DFT results

cubic yttrium oxide, substitutional N impurity at the O site (N<sub>O</sub>), charge 0, spin 1/2, about C1 symmetry, nucleus: O with 4 Y at 2.26 to 2.32 Å, 2.94 Å from the atom with the most spin / r2SCAN on HSE06 geometries (remark: in a test radical the isotropic part was over 25% off the all-electron value) / ¹⁷O isotropic hyperfine coupling constant: -5.18 MHz / ¹⁷O axial hyperfine parameter b with A∥ = a + 2b: -3.99 MHz
Ta4N5 (space group I4/m) / r²SCAN / bulk modulus B<sub>0</sub>: 311 GPa
GaSb (gallium antimonide), substitutional In impurity at the Ga site (In<sub>Ga</sub>), neutral / r2SCAN + T-matrix and Boltzmann transport (remark: this method missed its lab check) / lattice thermal conductivity at 300 K for a defect concentration of 1 × 10¹⁷ cm⁻³: 36.2 W/mK / phonon heat conductivity for 1 × 10¹⁸ defects per cubic centimetre at 300 K: 36.0 W/mK / lattice thermal conductivity (LTC) with 1 × 10^19 defects/cm^3 at T = 300 K: 34.3 W/mK / phononic thermal conductivity at 300 K with 1 × 10²⁰ defects per cubic centimeter: 26.3 W/mK / lattice thermal conductivity κ<sub>L</sub> (300 K, 1e21 defects/cm³): 14.2 W/mK
a-Al<sub>2</sub>O<sub>3</sub> (7.2 OH/nm²), reaction OH* + OctPO3H2 → C8H18O3P* + H2O (OctPO3H2 = octylphosphonic acid), 2.22 nm² cell / r2SCAN+rVV10 (remark: not checked against measurements; one patch of a glass that a learned potential made; the path is probably at a poor site; the slab has a lower form) / E(separated products) − E(separated reactants), with the surface annealed: -1.42 eV
otherwise H-saturated Si(001)(2×1), reaction AsH2C(CH3)3(g) → AsHC(CH3)3* + H* (dissociative adsorption; AsHC(CH3)3 goes to the Si atom and H to the Ge atom) at the two atoms of one dimer (bare Si and bare Ge), 2.36 nm² cell / transition-state theory on HSE06-D3(BJ)//r2SCAN+rVV10 (remark: r2SCAN+rVV10 missed its lab check on barriers) / lg(k/s⁻¹), adsorbed state → TS, at 400 °C: 8.4 / lg(k/s⁻¹), adsorbed state → TS, at 600 °C: 9.4 / lg(k/s⁻¹), adsorbed state → TS, at 800 °C: 10.1 / lg(k/s⁻¹), adsorbed state → TS, at 1000 °C: 10.5
alpha-quartz SiO2 (space group P3221), C on Si's site next to N on O's site, charge 0, spin 1/2, about C1 symmetry, nucleus: Si with 4 O at 1.61 to 1.64 Å, 3.62 Å from the atom with the most spin / r2SCAN on HSE06 geometries (remark: the isotropic part lacks core polarization) / A<sub>iso</sub>(²⁹Si): -2.20 MHz / anisotropic ²⁹Si hyperfine constant b (A∥ = a + 2b): -0.74 MHz
amorphous Ga-Zn-O with Ga:Zn = 1:2, O atom (bonded to 4 Zn at 1.85 to 2.02 Å), defect-free, quenched sample 1 / r²SCAN (remark: such values missed their lab check; a learned potential made the glass) / ¹⁷O quadrupolar coupling constant C_Q: 2.12 MHz / asymmetry η<sub>Q</sub> of the quadrupole coupling tensor: 0.53
unsupported (101) nanosheet comprising 8 cationic layers of orthorhombic Pca21-HfO<sub>2</sub>, polar axis c, 1×2 cell, with 1 × (O²⁻ added on the positive face and O²⁻ taken off on the negative face) per 73 Å² cell / r2SCAN+rVV10 (remark: not checked against measurements; the k-mesh can miss a band edge) / surface ionization energy at the positive end of the polarization: 6.77 eV / E<sub>vac</sub> − E<sub>VBM</sub> at the negative polar surface: 6.14 eV / electron affinity (EA) on the face with positive polarisation charge: 2.65 eV / depth of the conduction band minimum below the vacuum level of the negative polar face: 2.02 eV / calculated VBM–CBM gap (counting any surface states): 4.12 eV
fcc Ir (space group Fm-3m), Sc on Ir's site / GGA-PBEsol (remark: this method missed its lab check) / trace of the relaxation volume tensor: 2.7 Å3 / dE_f/dε for biaxial strain in the (111) plane, tension positive: -97 meV/% / slope of defect formation energy vs. axial tensile strain, uniaxial stress in the [100] direction: -28 meV/%
adsorbed molybdenum cluster of 5 atoms on graphene, lowest form found, unreacted with the surface / r2SCAN+rVV10 (remark: this method missed its lab check) / energy per atom to break the cluster up completely into isolated adatoms on the surface: 2.47 eV / energy cost of splitting off one atom as an isolated adatom: 3.54 eV / E<sub>form</sub> per atom (vs. bulk metal): 3.23 eV / average energy per atom needed to remove all atoms of the cluster from the surface to vacuum as free atoms: 2.76 eV / E<sub>frag</sub> (3 + 2 atoms, fragments adsorbed): 4.57 eV
amorphous In-Ga-O with In:Ga = 1:2, Ga atom (neighbours O at 1.79, 1.83 and 1.88 Å; nearest metal Ga at 2.85 Å; 1.74 Å from the defect) at an O vacancy (charge +1; the missing O was bonded to 2 Ga; nearest metals Ga at 1.7 Å, Ga at 1.9 Å, Ga at 2.6 Å, In at 3.3 Å and In at 3.6 Å) / HSE06 on r2SCAN geometries (remark: a learned potential made the glass; this form is never the stable one in HSE06) / s-orbital spin population in the atom's PAW sphere: 0.037 electrons / n<sub>p</sub>↑ − n<sub>p</sub>↓ within the atomic PAW sphere: 0.076 electrons / spin-up minus spin-down d occupation in the atom's PAW sphere: 0.017 electrons
gas-phase dissociative electron attachment e⁻ + iPrOH → CH3CHOH + CH3⁻, parent molecule: isopropanol / ωB97M-V//ωB97X-D3(BJ) (remark: not checked against measurements) / thermodynamic threshold energy at 0 K: 3.60 eV
gas-phase reaction Ni(CH2CHCH2)2 → Ni(CH2CHCH2) + CH2CHCH2 / a collision-limit estimate on ωB97M-V//PBE0-D3(BJ) with Lindemann falloff (remark: not checked against measurements; unsure, as CCSD(T) disagrees) / log10 of the upper-bound rate coefficient in s⁻¹ (300 °C, 100 Pa N<sub>2</sub> buffer gas): -8.8
(114)[1-10] symmetric tilt grain boundary in θ-CuAl2 / r²SCAN (remark: may include another fault beside the boundary) / minimum Al-Al distance: 2.63 Å / shortest Al-Cu contact: 2.41 Å / minimum Cu-Cu distance: 2.34 Å
CeO2 (space group Fm-3m), fluorite-type structure, in shear on (001) along [110], other stresses relaxed / GGA-PBEsol (remark: not checked against measurements; in r2SCAN an instability sets in before the peak) / engineering shear strain γ at the ideal shear strength: 28 %
amorphous InGaZnO<sub>4</sub> with a low mass density of 5.53 g cm⁻³, Ga atom (neighbours O at 1.83, 1.92 and 1.92 Å; H at 1.53 Å; nearest metal Ga at 2.73 Å; 1.53 Å from the defect) at interstitial H (charge -1; as H on metal; nearest metals Ga at 1.5 Å, Ga at 2.5 Å, Zn at 2.8 Å, Ga at 3.3 Å and Ga at 3.4 Å) / r2SCAN ΔSCF (remark: not checked against measurements; a learned potential made the glass; usually not the lowest form at this charge; includes a lasting rearrangement of the glass; without the cell's charged background, about 0.2 eV higher per unit of positive charge) / Ga 2p binding energy relative to the average for gallium in the defect-free film: -0.18 eV